DFT results

Calculations on a Li atom occupying a Cd lattice site in ordered Mg$_{0.5}$Cd$_{0.5}$Te (Pmc2$_{1}$) (growth conditions most conducive to defect formation) with r2SCAN+rVV10 with HSE06 band edges (remark: further charges may be stable) yield an energy of defect formation with the Fermi level at the gap centre of 0.17 eV.

Calculations on a H interstitial defect in wurtzite zinc selenide (P6$_{3}$mc) (growth conditions most conducive to defect formation) with r2SCAN with HSE06 band edges yield an energy of defect formation with the Fermi level at the gap centre of 2.12 eV.

Calculations on a Bi vacancy defect in ordered Bi$_{2}$Se$_{1.5}$S$_{1.5}$ (Pmc2$_{1}$) (at (0, 0.09, 0) on Wyckoff site 2a, growth optimized to form this defect) with r2SCAN+rVV10 with HSE06 band edges yield an energy of defect formation with the Fermi level at the gap centre of 1.08 eV.

Calculations on a N atom occupying a S lattice site in ordered GeSe$_{0.75}$S$_{0.25}$ (P$\bar{1}$) (growth conditions most conducive to defect formation) with r2SCAN+rVV10 with HSE06 band edges (remark: further charges may be stable) yield an energy of defect formation with the Fermi level at the gap centre of 1.76 eV.

With r2SCAN+rVV10 with HSE06 band edges, we obtain for a Br atom occupying a Se lattice site in Ba2 Se2 Te1 (I4/mmm) (growth conditions most conducive to defect formation) an energy of defect formation with the Fermi level at the gap centre of 0.89 eV.

With r2SCAN with HSE06 band edges, we obtain for P on Si's site in La2Si2O7 (P1) (site 1a at 0.46 0.87 0.05, in the growth that favours it most) an energy of defect formation with the Fermi level at the gap centre of -0.12 eV.

Calculations on a K vacancy defect in Cu3 K1 Te2 (C2/m) (growth conditions most conducive to defect formation) with r2SCAN with HSE06 band edges yield an energy of defect formation with the Fermi level at the gap centre of -0.61 eV.

Calculations on In on Si's site in Ir3Si5 (P21/c) (site 4e at 0.45 0.22 0.31, in the growth that favours it most) with r2SCAN with HSE06 band edges yield an energy of defect formation with the Fermi level at the gap centre of 0.60 eV.

With r2SCAN+rVV10 with HSE06 band edges, we obtain for an O atom occupying a Cl lattice site in magnesium chloride diammoniate (C2/m) (in equilibrium with the competing phases the host would decompose into) (remark: The perfect crystal gains by a distortion that a defect or a carrier set off in another calculation, so it is probably unstable at 0 K, and these numbers are for the undistorted form) an energy of defect formation with the Fermi level at the gap centre of 2.82 eV.

Calculations on an As vacancy defect in As1 Se1 Te1 (C2/m) (growth conditions most conducive to defect formation) with r2SCAN+rVV10 with HSE06 band edges (remark: further charges may be stable) yield an energy of defect formation with the Fermi level at the gap centre of -0.01 eV.

Calculations on a F atom occupying an O lattice site in Ba3 O9 Sb2 Sr1 (P$\bar{1}$) (2i, frac. coords. 0.42 0.26 0.57, growth conditions minimizing the defect's E$_{form}$) with r2SCAN with HSE06 band edges yield an energy of defect formation with the Fermi level at the gap centre of 0.52 eV.

With r2SCAN with HSE06 band edges, we obtain for a H interstitial defect in α-copper(I) tetrachloroaluminate (growth conditions most conducive to defect formation) an energy of defect formation with the Fermi level at the gap centre of 2.03 eV.